Computed values

Formula  Symmetry  System  Theory  Remark  ²⁷Al Fermi contact coupling A_iso [MHz]  Axial hyperfine coupling constant b of ²⁷Al with A∥ = a + 2b [MHz]
wurtzite AlN  P63mc  vacancy of Al next to interstitial H, charge 0, spin 1, about Cs symmetry, nucleus: Al with 4 N at 1.87 to 1.89 Å, 1.87 Å from the atom with the most spin, mean of 2 alike, the higher in isotropic coupling's size of 2 such  hybrid DFT (HSE06)  the isotropic part lacks core polarization  -13.9  0.62
sapphire (Al₂O₃)  -  Feᵢ, charge +1, spin 3/2, about Ci symmetry, nucleus: Al with 6 O at 1.84 to 2.03 Å and 1 Fe at 2.19 Å, 2.19 Å from the atom with the most spin, mean of 2 alike  DD-PBE0 on HSE06 geometries  the isotropic part lacks core polarization  -22.7  0.82